Simulation summary

monoclinic K2SnS2 (potassium tin sulfide) (P2_1/c) by r2SCAN+rVV10 -> Bader volume averaged over K sites 22.7 Å3, Bader volume averaged over Sn sites 31.4 Å3, Bader volume averaged over S sites 37.1 Å3
orthorhombic Li3TcO4 (lithium technetium oxide) (Pmmn) by r²SCAN -> Bader volume averaged over Li sites 2.9 Å3, Bader volume averaged over Tc sites 11.3 Å3, Bader volume averaged over O sites 15.2 Å3
tetragonal ordered Ba0.2Sr0.8Te (I4/mmm) by r2SCAN+rVV10 -> Bader volume averaged over Ba sites 27.9 Å3, Bader volume averaged over Sr sites 21.1 Å3, Bader volume averaged over Te sites 54.3 Å3
Mg2NiRh (P4/mmm) by r²SCAN -> Bader volume averaged over Mg sites 5.2 Å3, Bader volume averaged over Ni sites 20.5 Å3, Bader volume averaged over Rh sites 25.9 Å3
Ca5Ge2P (I4/mcm) by r²SCAN -> Bader volume averaged over Ca sites 16.1 Å3, Bader volume averaged over Ge sites 37.7 Å3, Bader volume averaged over P sites 45.4 Å3
monoclinic ordered Ta2.5Nb2.5W (C2/m) by r²SCAN -> Bader volume averaged over Ta sites 17.6 Å3, Bader volume averaged over Nb sites 16.3 Å3, Bader volume averaged over W sites 20.9 Å3
cubic intermetallic YMgAgIn (F-43m) by r²SCAN -> Bader volume averaged over Y sites 16.9 Å3, Bader volume averaged over Mg sites 7.2 Å3, Bader volume averaged over Ag sites 30.2 Å3, Bader volume averaged over In sites 35.5 Å3
Nb6MoRu3 (P21/m) by r²SCAN -> Bader volume averaged over Nb sites 14.6 Å3, Bader volume averaged over Mo sites 17.9 Å3, Bader volume averaged over Ru sites 19.2 Å3
Li3GaF6 (Pna21) by r²SCAN -> Bader volume averaged over Li sites 2.9 Å3, Bader volume averaged over Ga sites 6.4 Å3, Bader volume averaged over F sites 13.8 Å3
Hf2Co2PdAl5 (P4/mbm) by r²SCAN -> Bader volume averaged over Hf sites 14.6 Å3, Bader volume averaged over Co sites 23.1 Å3, Bader volume averaged over Pd sites 22.7 Å3, Bader volume averaged over Al sites 10.6 Å3
cubic intermetallic Ir7Al (Fm-3m) by r²SCAN -> Bader volume averaged over Ir sites 15.5 Å3, Bader volume averaged over Al sites 4.3 Å3
Fr3NbTeS3 (R3m) by r2SCAN+rVV10 -> Bader volume averaged over Fr sites 44.2 Å3, Bader volume averaged over Nb sites 15.5 Å3, Bader volume averaged over Te sites 49.1 Å3, Bader volume averaged over S sites 39.6 Å3
monoclinic Y2Ti4Ga3C3 (yttrium titanium gallium carbide) (C2/c) by r²SCAN -> Bader volume averaged over Y sites 14.9 Å3, Bader volume averaged over Ti sites 9.9 Å3, Bader volume averaged over Ga sites 22.9 Å3, Bader volume averaged over C sites 14.5 Å3
Ca2SnS4 (Pbam) by r²SCAN -> Bader volume averaged over Ca sites 13.6 Å3, Bader volume averaged over Sn sites 15.0 Å3, Bader volume averaged over S sites 29.5 Å3
trigonal Cs2GdYS4 (cesium gadolinium yttrium sulfide) (P-3m1) by r2SCAN+rVV10 -> Bader volume averaged over Cs sites 35.1 Å3, Bader volume averaged over Gd sites 16.9 Å3, Bader volume averaged over Y sites 14.8 Å3, Bader volume averaged over S sites 32.4 Å3
orthorhombic BaIr2Si2 (barium iridium silicide) (Fddd) by r²SCAN -> Bader volume averaged over Ba sites 24.7 Å3, Bader volume averaged over Ir sites 25.8 Å3, Bader volume averaged over Si sites 13.0 Å3
Tl2Mn3Br8 (C2/m) by r2SCAN+U+rVV10 -> Bader volume averaged over Tl sites 33.3 Å3, Bader volume averaged over Mn sites 12.3 Å3, Bader volume averaged over Br sites 36.3 Å3
triclinic Ni4Pt2Ge (nickel platinum germanide) (P1) by r²SCAN -> Bader volume averaged over Ni sites 10.6 Å3, Bader volume averaged over Pt sites 16.4 Å3, Bader volume averaged over Ge sites 12.5 Å3
C4H8AgNO2S (P212121) by r2SCAN+rVV10 -> Bader volume averaged over Ag sites 21.8 Å3, Bader volume averaged over C sites 7.5 Å3, Bader volume averaged over O sites 15.7 Å3, Bader volume averaged over N sites 12.0 Å3, Bader volume averaged over H sites 5.1 Å3, Bader volume averaged over S sites 23.6 Å3
cubic Er3Cu3Sb4 (erbium copper antimonide) (I-43d) by r²SCAN -> Bader volume averaged over Er sites 16.3 Å3, Bader volume averaged over Cu sites 15.8 Å3, Bader volume averaged over Sb sites 29.3 Å3
orthorhombic Rb3TlTe4 (rubidium thallium telluride) (Immm) by r2SCAN+rVV10 -> Bader volume averaged over Rb sites 31.6 Å3, Bader volume averaged over Tl sites 38.7 Å3, Bader volume averaged over Te sites 54.1 Å3
trigonal cesium hexachloroprotactinate(IV) (Cs2PaCl6) (P-3m1) by r2SCAN+rVV10 -> Bader volume averaged over Cs sites 37.2 Å3, Bader volume averaged over Pa sites 19.4 Å3, Bader volume averaged over Cl sites 32.5 Å3
monoclinic RaCeBr4 (radium cerium bromide) (C2/c) by r2SCAN+U -> Bader volume averaged over Ra sites 32.0 Å3, Bader volume averaged over Ce sites 22.9 Å3, Bader volume averaged over Br sites 38.3 Å3
monoclinic CuHg2TeO6 (C2/m) by r2SCAN+U -> Bader volume averaged over Cu sites 10.0 Å3, Bader volume averaged over Hg sites 17.4 Å3, Bader volume averaged over Te sites 8.6 Å3, Bader volume averaged over O sites 11.7 Å3
PdSn3 (Cmcm) by r²SCAN -> Bader volume averaged over Pd sites 20.4 Å3, Bader volume averaged over Sn sites 24.3 Å3
monoclinic Ni3Te4 (nickel telluride) (C2/m) by r²SCAN -> Bader volume averaged over Ni sites 12.4 Å3, Bader volume averaged over Te sites 26.4 Å3
orthorhombic Ba2TaO3N (Cmcm) by r²SCAN -> Bader volume averaged over Ba sites 23.8 Å3, Bader volume averaged over Ta sites 9.3 Å3, Bader volume averaged over O sites 14.6 Å3, Bader volume averaged over N sites 13.4 Å3
Rb2InNp3O12 (C2/m) by r2SCAN+U -> Bader volume averaged over Rb sites 32.1 Å3, Bader volume averaged over In sites 11.5 Å3, Bader volume averaged over Np sites 13.8 Å3, Bader volume averaged over O sites 16.9 Å3
orthorhombic intermetallic Ag3GaAl (Cmcm) by r²SCAN -> Bader volume averaged over Ag sites 18.7 Å3, Bader volume averaged over Ga sites 17.3 Å3, Bader volume averaged over Al sites 10.7 Å3
inverse perovskite Sm3InN by r²SCAN -> Bader volume averaged over Sm sites 21.1 Å3, Bader volume averaged over In sites 41.9 Å3, Bader volume averaged over N sites 14.9 Å3
tetragonal intermetallic Sr2Au2Bi (P4/mbm) by r2SCAN+rVV10 -> Bader volume averaged over Sr sites 19.0 Å3, Bader volume averaged over Au sites 31.2 Å3, Bader volume averaged over Bi sites 39.6 Å3
orthorhombic intermetallic MnNiAu (Imm2) by r²SCAN -> Bader volume averaged over Mn sites 10.8 Å3, Bader volume averaged over Ni sites 12.5 Å3, Bader volume averaged over Au sites 19.2 Å3